Calculated properties

Within r2SCAN+rVV10, chalcopyrite-type LiPN₂ is found to have a magnetization M of 0.0 μB/atom. NaBa2BiTe [P4/nmm] was studied in r2SCAN+rVV10, where its bulk modulus B_0 equals 28 GPa. orthorhombic nickel palladium boride (Ni₁₂Pd₄B) [Cmcm] was studied in r2SCAN meta-GGA, where its shear modulus G equals 77 GPa and its tensile modulus equals 204 GPa. Within r2SCAN+U, monoclinic lithium hafnium titanium oxide (Li₄HfTiO₆) [C2] is found to have a density of 5.10 g/cc and an energy relative to competing phases of 21 meV atom⁻¹. monoclinic Al₂Ag₃Si₃BO₁₂ [Cc] was studied in HSE06 hybrid DFT, where its average volume per atom equals 17 Å3/atom. cubic Ir-Cu-Al compound IrCuAl₂ [Fm3̄m] was studied in r2SCAN+rVV10, where its density equals 9.73 g/cc, its energy relative to competing phases equals 86 meV atom⁻¹, its cohesive energy E_c equals 5.42 eV atom⁻¹ and its Fermi-level density of states equals 0.34 per eV per atom. The (010) surface of triclinic Sn₅In₃₆CuNi₁₇Na [P1] was studied in r2SCAN meta-GGA, where its adsorption energy of intact CO₂ (r²SCAN) equals -0.54 eV. monoclinic ruthenium gallium arsenide (Ru₂GaAs) [P2₁] was studied in r2SCAN+rVV10, where its bulk modulus B_0 equals 187 GPa. Within r2SCAN+rVV10, triclinic Cu₆TeS₂ [P1] is found to have an average volume per atom of 16 Å3/atom. Within r2SCAN meta-GGA, BaCuSF [P4/nmm] is found to have an E_f of -2.3 eV atom⁻¹. The (403̄) surface of monoclinic Ti₂BC [C2/m] was studied in PET-MAD, where its MLIP molecular adsorption energy of H₂O (MLIP-relaxed structures) equals -1.24 eV. The (0001) surface of trigonal nickel copper aluminum germanide (Ni₃Cu₂Al₄Ge₂) [P3̄m1] (non-spin-polarized) was studied in r2SCAN meta-GGA, where its surface energy σ equals 0.2 J/m^2.